Calculated properties

When orthorhombic AgO$_{2}$F in Cmcm is calculated with r2SCAN+rVV10 shifted to the HSE06 gap, the refractive index at 589 nm (along a) is 2.38, the refractive index at 589 nm (along b) is 2.29 and the refractive index at 589 nm (along c) is 2.54. When NaNiPaSe3 in Cmcm is calculated with DFT (r2SCAN), the energy above hull is 0.0 meV/atom, the cohesive energy is 4.58 eV/atom, the density is 6.56 g/cm³ and the formation energy with spin-orbit coupling is -1.303 eV/atom. We ran DFT (r2SCAN) on monoclinic Ga$_{10}$PtSr$_{3}$O$_{20}$ in C2/m and found that its mean Bader charge (Sr) is 1.68 e, its mean Bader charge (Pt) is 1.61 e, its mean Bader charge (Ga) is 1.95 e and its mean Bader charge (O) is -1.31 e. We ran DFT (r2SCAN) on tetragonal PmOCl in P4/nmm and found that its mean Bader basin volume (Pm) is 16.5 Å³, its mean Bader basin volume (O) is 12.5 Å³ and its mean Bader basin volume (Cl) is 25.6 Å³. When monoclinic Ba$_{6}$Na$_{2}$Si$_{4}$O$_{15}$ in P2$_{1}$/c is calculated with DFT (r2SCAN), the electrons per atom (filled shells, Ba 5p) is 5.9, the band centre from the valence band top (filled shells, Ba 5p) is -10.62 eV, the electrons per atom (filled shells, Si 3p) is 0.9, the band centre from the valence band top (filled shells, Si 3p) is -3.49 eV, the electrons per atom (filled shells, O 2p) is 5.3 and the band centre from the valence band top (filled shells, O 2p) is -1.97 eV. When triclinic C$_{12}$H$_{19}$CuN$_{5}$O$_{2}$S in P$\bar{1}$ is calculated with r2SCAN+rVV10 shifted to the HSE06 gap, the onset of direct absorption at 1 per μm is 2.98 eV, the calculated onset above band gap is 0.00 eV, the onset of direct absorption at 10 per μm is 4.00 eV, the direct absorption at 589 nm is 0.00 per μm and the efficiency of an ideal solar cell 0.5 μm thick by direct absorption is 1.3 %. When orthorhombic Zn$_{2}$Au in Cmcm is calculated with DFT (r2SCAN), the width of hyperbolic range is 0.00 eV and the mean interband ε2 from 800 to 2500 nm is 25. We ran DFT (r2SCAN) on rhombohedral HfEuAs$_{2}$ in R$\bar{3}$m and found that its volume is 23 Å³/atom. When C8H20N2NiO6 in P21/c is calculated with r2SCAN+rVV10, the volume is 8 Å³/atom. When orthorhombic Cr$_{5}$Ti in Cmmm is calculated with DFT (r2SCAN), the wavelength (dip in reflectance) is 470 nm and the reflectance (dip in reflectance) is 49 %. We ran r2SCAN+rVV10 on monoclinic AlBa$_{2}$Se$_{4}$ in P2$_{1}$/m and found that its plasma frequency is 3.01 eV, its rms Fermi velocity is 11.9 ×10⁵ m/s, its resistivity times mean free path is 64.1 ×10⁻¹⁶ Ω m², its lowest plasma frequency is 0.09 eV, its highest plasma frequency is 5.22 eV and its resistivity times mean free path along best axis is 21.4 ×10⁻¹⁶ Ω m². We ran DFT (r2SCAN) on Ta4Cr3Fe in Pmmm and found that its electrons per atom (filled shells, Ta 5d) is 4.0, its band centre from the Fermi level (filled shells, Ta 5d) is -2.40 eV, its electrons per atom (filled shells, Cr 3d) is 5.2, its band centre from the Fermi level (filled shells, Cr 3d) is -1.61 eV, its electrons per atom (filled shells, Fe 3d) is 6.9 and its band centre from the Fermi level (filled shells, Fe 3d) is -2.05 eV. We ran DFT (r2SCAN) on NbFePt4 in C2/m and found that its net magnetic moment is 0.5 μB/atom. When orthorhombic PtRb$_{2}$Br$_{3}$Cl in Amm2 is calculated with r2SCAN+rVV10, the electron density of states mass is 1.2 m_e, the effective density of conduction states at 300 K is 3.2e+19 per cm³, the distance to the next conduction band is 3.30 eV, the hole mass is 7.0 m_e, the hole density of states mass is 8.9 m_e and the effective density of valence states at 300 K is 6.6e+20 per cm³. We ran r2SCAN+rVV10 on monoclinic SnIn$_{2}$SbTe$_{4}$ in P2/m and found that its interband ε2 (3 eV) is 14 and its interband ε2 (5 eV) is 2.9. When RhVO4 in Cmcm is calculated with DFT (r2SCAN), the mean Bader charge (Rh) is 1.53 e, the mean Bader charge (V) is 2.23 e and the mean Bader charge (O) is -0.94 e. When orthorhombic SnCa$_{3}$Te$_{4}$ in Cmmm is calculated with r2SCAN + spin-orbit coupling, the r2SCAN gap with the coupling is 1.86 eV. When tetragonal Pd$_{4}$CaAs$_{2}$ in P4$_{2}$/mnm is calculated with DFT (r2SCAN), the electrons per atom (filled shells, Pd 4d) is 9.2, the band centre from the Fermi level (filled shells, Pd 4d) is -3.21 eV, the electrons per atom (filled shells, As 4s) is 1.7, the band centre from the Fermi level (filled shells, As 4s) is -11.85 eV, the electrons per atom (filled shells, As 4p) is 3.8 and the band centre from the Fermi level (filled shells, As 4p) is -4.20 eV. When the 119Sn Mössbauer resonance in orthorhombic SnSc$_{3}$ in Pmmn is calculated with DFT (r2SCAN), the isomer shift against CaSnO3 or SnO2 (Sn) is 1.61 mm/s, the quadrupole splitting (Sn) is -0.40 mm/s, the field gradient Vzz (Sn) is 4.59 ×10²¹ V/m² and the field gradient's asymmetry (Sn) is 0.59. When orthorhombic NiYbC$_{2}$ in Amm2 is calculated with DFT (r2SCAN), the interband ε2 (0.5 eV) is 7.6, the interband ε2 (0.75 eV) is 9.3, the interband ε2 (1 eV) is 8.3, the interband ε2 (1.25 eV) is 8.7, the interband ε2 (1.5 eV) is 9.7 and the interband ε2 (2 eV) is 11. We ran hybrid DFT (HSE06) on monoclinic V$_{2}$Tl$_{3}$KCl$_{9}$ in C2/m and found that its calculated least direct gap is 0.38 eV and its calculated band gap with spin-orbit coupling is 0.34 eV. We ran DFT (r2SCAN) on orthorhombic InRu$_{6}$Ti$_{5}$ in Immm and found that its interband ε2 (3 eV) is 28 and its interband ε2 (5 eV) is 12. When tetragonal Zn$_{4}$Pd$_{15}$Nb in P4/mmm is calculated with DFT (r2SCAN), the mean interband ε2 from 800 to 2500 nm is 58. We ran r2SCAN+U on trigonal NpKRbBr$_{6}$ in P$\bar{3}$1c and found that its mean Bader charge (Rb) is 0.88 e, its mean Bader charge (K) is 0.86 e, its mean Bader charge (Np) is 2.19 e and its mean Bader charge (Br) is -0.66 e. When CaFe2O4 in Cmcm is calculated with r2SCAN+U, the mean Bader basin volume (Ca) is 10.7 Å³, the mean Bader basin volume (Fe) is 7.7 Å³ and the mean Bader basin volume (O) is 12.2 Å³. We ran r2SCAN+rVV10 on FeTaSe2 in P21/c and found that its sizes of spin moments (with spin-orbit coupling, Fe) is 2.39 μB and its sizes of spin moments (with spin-orbit coupling, Ta) is 0.25 μB. When indium β-alumina (Al$_{11}$InO$_{17}$) is calculated with r2SCAN shifted to the HSE06 gap, the refractive index at long wavelengths is 1.74, the electronic permittivity is 3.01, the refractive index at 589 nm is 1.76, the birefringence at long wavelengths is 0.001, the birefringence at 589 nm is 0.006 and the Abbe number is 37. When rhombohedral HoPm$_{3}$Rb$_{4}$S$_{8}$ in R$\bar{3}$m is calculated with r2SCAN+rVV10, the electron mass (in the ab plane) is 0.57 m_e and the electron mass (along c) is 0.77 m_e. When rhombohedral ordered Cs$_{0.5}$Li$_{0.5}$HgCl$_{3}$ in R$\bar{3}$ is calculated with r2SCAN+rVV10 shifted to the HSE06 gap, the onset of direct absorption at 1 per μm is 4.36 eV, the calculated onset above band gap is 0.45 eV, the onset of direct absorption at 10 per μm is 4.79 eV, the direct absorption at 589 nm is 0.00 per μm and the efficiency of an ideal solar cell 0.5 μm thick by direct absorption is 0.0 %. We ran DFT (r2SCAN) on Ca2Pd4GeSi3 in P-4m2 and found that its mean Bader basin volume (Ca) is 13.3 Å³, its mean Bader basin volume (Pd) is 21.3 Å³, its mean Bader basin volume (Ge) is 17.4 Å³ and its mean Bader basin volume (Si) is 16.2 Å³. We ran DFT (r2SCAN) on hexagonal Mn in P6$_{3}$/mmc and found that its net magnetic moment is 0.5 μB/atom. We ran DFT (r2SCAN) on Ba3Sr3Ca2 in Immm and found that its elastic constant (C44) is 9.9 GPa, its elastic constant (C55) is 10.9 GPa and its elastic constant (C66) is 9.9 GPa.